At the r²SCAN+rVV10 level, C13H10ClFO3S2 (P-1, no. 2) shows an electrons per atom (filled shells, C 2p) of 2.6, a band centre from the valence band top (filled shells, C 2p) of -5.39 eV, an electrons per atom (filled shells, H 1s) of 0.7, a band centre from the valence band top (filled shells, H 1s) of -5.47 eV, an electrons per atom (filled shells, O 2p) of 4.4 and a band centre from the valence band top (filled shells, O 2p) of -3.68 eV.